Compound & Symmetry & Case & Functional & Remark & Surface energy per unit area [J/m2] & experimental value \\
\hline
cubic PaSO & F-43m, #216 & (110)-oriented surface, d_slab = 10.5 Å & DFT (r2SCAN) & - & -0.76 & - \\
cubic FeAl (iron monoaluminide) & Pm-3m, #221 & (110)-oriented surface, d_slab = 4.1 Å & SevenNet-l3i5 (machine-learned potential) & - & 1.88 & - \\
rock-salt lead(II) telluride & Fm-3m, #225 & (001)-oriented surface, d_slab = 13.1 Å & r2SCAN+rVV10 & doubtful: it includes the strain energy of another functional's geometry & 0.32 & - \\
orthorhombic TaW2 & Fmmm, #69 & (001)-oriented surface, d_slab = 13.5 Å & PW91 & doubtful: it includes the strain energy of another functional's geometry & 3.07 & - \\
bcc molybdenum & - & (111)-oriented surface, d_slab = 7.3 Å & DFT (PBE) & - & 3.10 & Mo (Im-3m): mean surface energy 1.96 J/m² (at melting point) \\
zinc-blende gallium(III) nitride & F-43m, #216 & (110)-oriented surface, d_slab = 9.6 Å & DFT (PBE) & - & 1.70 & - \\
quartz-type germanium oxide & - & (0001)-oriented surface, d_slab = 7.5 Å & PBEsol+D3 & - & 1.11 & - \\
alpha-HAlO2 & - & (010)-oriented surface, d_slab = 5.7 Å & WC & doubtful: it includes the strain energy of another functional's geometry & 1.89 & HAlO2 (boehmite, Cmcm): mean surface energy 0.5 J/m² \\
trigonal InGaBAs3 & P3m1, #156 & (11-20)-oriented surface, d_slab = 3.9 Å & DFT (r2SCAN) & doubtful: it includes the strain energy of another functional's geometry & 0.30 & - \\
HfGa2 & I41/amd & (001) surface, 18.9 Å film & PET-OMAD-S (machine-learned potential) & - & 1.36 & - \\
monoclinic HfNbAl6 & C2/m, #12 & (010)-oriented surface, d_slab = 7.8 Å & DFT (r2SCAN) & doubtful: it includes the strain energy of another functional's geometry & 2.02 & - \\
orthorhombic AgCuAs2S2 & Pmn21, #31 & (100)-oriented surface, d_slab = 5.8 Å & PBE+D3 & doubtful: it includes the strain energy of another functional's geometry & 0.55 & - \\
monoclinic Mo2CoS4 & C2/m, #12 & (100)-oriented surface, d_slab = 11.3 Å & DFT (r2SCAN) & - & 2.52 & - \\
Ca2N & R-3m & (11-20) surface, 8.9 Å film & DFT (PBEsol) & - & 0.90 & - \\
marcasite iron ditelluride & - & (010)-oriented surface, d_slab = 9.2 Å & DFT (PBEsol) & doubtful & 1.10 & - \\
Ba2S3 & I41md & (110) surface, 8.3 Å film & DFT (PBEsol) & - & 0.44 & - \\
orthorhombic HfPtSi2 & Pmc21, #26 & (010)-oriented surface, d_slab = 6.8 Å & DFT-LDA & doubtful: it includes the strain energy of another functional's geometry & 2.72 & - \\
rhombohedral ordered Ga0.5Al0.5P0.5Sb0.5 & R3m, #160 & (11-20)-oriented surface, d_slab = 6.2 Å & SevenNet-0 (machine-learned potential) & - & 0.46 & - \\
monoclinic ordered PdGe0.5Si0.5 & P21/m, #11 & (010)-oriented surface, d_slab = 7.0 Å & DFT (PBE) & doubtful: it includes the strain energy of another functional's geometry & 1.20 & - \\
rock-salt TiN & Fm-3m & (001) surface, 6.3 Å film & BLYP & doubtful: it includes the strain energy of another functional's geometry & 0.78 & - \\
TiTaSi4 & Amm2 & (010) surface, 7.1 Å film & DFT (PBE) & doubtful: it includes the strain energy of another functional's geometry & 1.79 & - \\
IrPdGe & P4/nmm & (100) surface, 5.7 Å film & SevenNet-l3i5 (machine-learned potential) & - & 1.27 & - \\
tetragonal RbInTe2 & I4/mcm, #140 & (101)-oriented surface, d_slab = 11.3 Å & PET-OMAD-S (machine-learned potential) & - & 0.31 & - \\
trigonal CdZrCSe & P3m1, #156 & (11-20)-oriented surface, d_slab = 8.0 Å & PW91 & doubtful: it includes the strain energy of another functional's geometry & -0.15 & - \\
orthorhombic PtPdSi2 & Pmc21, #26 & (010)-oriented surface, d_slab = 12.0 Å & DFT (PBEsol) & - & 2.25 & - \\
orthorhombic TiNbO4 & Cmmm, #65 & (010)-oriented surface, d_slab = 13.6 Å & DFT (r2SCAN) & doubtful: it includes the strain energy of another functional's geometry & 0.65 & - \\
monoclinic ordered W0.5Mo0.5Si2 & C2/m, #12 & (100)-oriented surface, d_slab = 3.9 Å & RPBE & doubtful: it includes the strain energy of another functional's geometry & 2.20 & - \\
ilmenite-type magnesium metagermanate & R-3, #148 & (11-20)-oriented surface, d_slab = 9.8 Å & DFT-LDA & - & 1.79 & - \\
bcc indium metal & - & (110)-oriented surface, d_slab = 5.4 Å & SevenNet-0 (machine-learned potential) & - & 0.23 & In (phase not stated): mean surface energy 0.674 J/m² (high temperature, printed temperature unit doubtful) \\
tetragonal Ga2AlBi3 & I-4m2, #119 & (100)-oriented surface, d_slab = 6.7 Å & DFT (PBE) & doubtful: it includes the strain energy of another functional's geometry & 0.35 & - \\
Al2AsSb & R3m & (11-20) surface, 10.5 Å film & DFT (PBEsol) & - & 0.64 & - \\
tetragonal Y2PtZn & P4/mmm, #123 & (110)-oriented surface, d_slab = 5.0 Å & PET-OMat-S (machine-learned potential) & - & 0.91 & - \\